{"formula": "a-Ga-Zn-O (cation ratio Ga:Zn = 1:5)", "case": "Zn atom (with a share of the trapped electrons; neighbours O at 1.97, 2.12 and 2.18 Å; nearest metal Zn at 2.46 Å; 1.78 Å from the defect) at an O vacancy holding one H (charge -1; as H on metal; the missing O was bonded to 4 Zn; nearest metals Zn at 1.6 Å, Zn at 1.8 Å, Zn at 2.1 Å, Zn at 2.3 Å and Zn at 3.1 Å)", "xc": "LAK ΔSCF on r²SCAN geometries", "remark": "not checked against measurements; a learned potential made the glass; it may ionize in a larger cell; metals trap two of the electrons, and in HSE06 such forms are almost never as stable as charge +1; without the cell's charged background, about 0.2 eV higher per unit of positive charge", "core-level Zn 2p binding-energy shift (relative to its element's mean in the defect-free film) [eV]": 0.20}